Calculated properties

non-crystalline SiO2 with 4.1 surface OH groups per square nanometer, reaction CF3C2H4SH → C3H4F3S* + H* (by S-H scission, opening one of the surface's Si-O bonds), 1.45 nm² surface unit cell by r2SCAN+rVV10 (remark: this method missed its lab check on barriers; a lower path may exist; one patch of a glass that a learned potential made; the slab has a lower form) → E_a from the adsorbed state 1.58 eV, transition-state energy referenced to the reactants at infinite separation 0.76 eV
H-terminated Si(001)-(2×1) except at the reaction site, reaction SnH4(g) → SnH3* + H* (dissociative adsorption) at the two atoms of one dimer (bare Si and bare Si), surface cell area 2.36 nm² by rev-vdW-DF2//r2SCAN+rVV10 (remark: r2SCAN+rVV10 missed its lab check on barriers; a lower path may exist) → activation barrier from the adsorbed state 0.02 eV, apparent barrier referenced to separated reactants -0.46 eV, ΔE‡_rev 2.02 eV